Relaxed structures from a DFT study of the reaction Ir(acac)(CO)2* → Ir(acac)(CO)* + CO* on Ir(211) precovered with 7.7 NH per nm²

They can include metastable forms and reference structures, such as a clean host or a free molecule. Learned potentials proposed many of the starting structures, and made any amorphous part.

A slab (H14Ir120N14), relaxed in rev-vdW-DF2 with the first 60 atoms held:
148
Lattice="13.643 0 0 -2.7286 13.3674 0 0 0 27.5" pbc="T T F"
Ir 6.822 0 6
Ir -0.273 1.337 6
Ir 6.276 2.674 6
Ir -0.819 4.01 6
Ir 5.73 5.347 6
Ir -1.364 6.684 6
Ir 5.184 8.02 6
Ir -1.91 9.357 6
Ir 4.639 10.694 6
Ir -2.456 12.031 6
Ir 2.183 0.446 6.788
Ir 8.732 1.782 6.788
Ir 1.637 3.119 6.788
Ir 8.186 4.456 6.788
Ir 1.091 5.792 6.788
Ir 7.64 7.129 6.788
Ir 0.546 8.466 6.788
Ir 7.094 9.803 6.788
Ir 0 11.139 6.788
Ir 6.549 12.476 6.788
Ir 11.187 0.891 7.575
Ir 4.093 2.228 7.575
Ir 10.642 3.565 7.575
Ir 3.547 4.901 7.575
Ir 10.096 6.238 7.575
Ir 3.002 7.575 7.575
Ir 9.55 8.912 7.575
Ir 2.456 10.248 7.575
Ir 9.004 11.585 7.575
Ir 1.91 12.922 7.575
Ir 0 0 8.363
Ir 6.549 1.337 8.363
Ir -0.546 2.674 8.363
Ir 6.003 4.01 8.363
Ir -1.091 5.347 8.363
Ir 5.457 6.684 8.363
Ir -1.637 8.02 8.363
Ir 4.912 9.357 8.363
Ir -2.183 10.694 8.363
Ir 4.366 12.031 8.363
Ir 9.004 0.446 9.151
Ir 1.91 1.782 9.151
Ir 8.459 3.119 9.151
Ir 1.364 4.456 9.151
Ir 7.913 5.792 9.151
Ir 0.819 7.129 9.151
Ir 7.367 8.466 9.151
Ir 0.273 9.803 9.151
Ir 6.822 11.139 9.151
Ir -0.273 12.476 9.151
Ir 4.366 0.891 9.938
Ir 10.914 2.228 9.938
Ir 3.82 3.565 9.938
Ir 10.369 4.901 9.938
Ir 3.274 6.238 9.938
Ir 9.823 7.575 9.938
Ir 2.729 8.912 9.938
Ir 9.277 10.248 9.938
Ir 2.183 11.585 9.938
Ir 8.732 12.922 9.938
Ir 6.804 -0.001 10.704
Ir 13.357 1.336 10.72
Ir 6.262 2.667 10.712
Ir 12.816 4.009 10.728
Ir 5.715 5.351 10.694
Ir 12.27 6.671 10.721
Ir 5.167 8.021 10.718
Ir 11.723 9.358 10.708
Ir 4.624 10.692 10.707
Ir 11.18 12.033 10.701
Ir 1.642 3.113 11.441
Ir 0.537 8.467 11.435
Ir 2.171 0.43 11.476
Ir 8.722 1.781 11.485
Ir 8.154 4.45 11.486
Ir 1.105 5.797 11.462
Ir 7.613 7.147 11.549
Ir 7.073 9.792 11.495
Ir -0.013 11.146 11.494
Ir 6.527 12.475 11.511
Ir 9.574 8.906 12.247
Ir 1.917 12.93 12.25
Ir 11.193 0.902 12.257
Ir 4.08 2.21 12.294
Ir 10.637 3.578 12.277
Ir 3.508 4.899 12.321
Ir 10.104 6.254 12.274
Ir 2.975 7.57 12.328
Ir 2.442 10.241 12.306
Ir 9.024 11.574 12.257
Ir 5.936 4.016 13.044
Ir 4.293 12.018 13.049
Ir 6.491 1.317 13.121
Ir 5.452 6.641 13.083
Ir 11.948 8.033 13.149
Ir 4.863 9.346 13.114
Ir 11.439 10.726 13.117
Ir 13.056 2.636 13.173
Ir 12.484 5.317 13.154
Ir 10.909 13.323 13.15
Ir 1.874 1.758 13.773
Ir 0.249 9.788 13.778
Ir -0.309 12.464 13.83
Ir 8.415 3.118 13.906
Ir 1.409 4.436 13.933
Ir 7.807 5.75 13.862
Ir 0.819 7.144 13.913
Ir 6.792 11.184 13.942
Ir 8.956 0.438 13.983
Ir 7.36 8.374 13.984
Ir 10.885 2.229 14.54
Ir 9.301 10.256 14.546
Ir 8.714 12.935 14.506
Ir 4.29 0.874 14.621
Ir 9.803 7.574 14.637
Ir 2.134 11.586 14.642
Ir 3.991 3.588 14.734
Ir 10.324 4.801 14.681
Ir 3.408 6.176 14.732
Ir 2.768 8.949 14.729
N 7.516 1.567 14.812
N 0.573 2.814 14.829
N -0.016 5.556 14.79
N -0.583 8.31 14.812
N 5.942 9.565 14.773
N 8.404 4.531 15.357
N 6.927 12.563 15.422
N 0.732 12.685 15.599
H 7.059 1.566 15.735
H -0.398 5.512 15.744
H -0.986 8.192 15.75
N 8.55 8.776 15.654
H 5.527 9.488 15.709
H 0.2 2.73 15.782
N 10.611 6.311 15.917
N 4.694 2.23 15.984
N 3.503 7.655 15.957
N 2.731 10.412 16.07
N 3.663 4.866 16.199
H 8.019 4.403 16.3
H 6.596 12.485 16.389
H 8.194 8.749 16.617
H 0.406 12.6 16.569
H 4.47 5.044 16.82
H 4.292 2.201 16.932
H 10.247 6.259 16.879
H 3.494 7.638 16.982
H 2.209 10.3 16.951
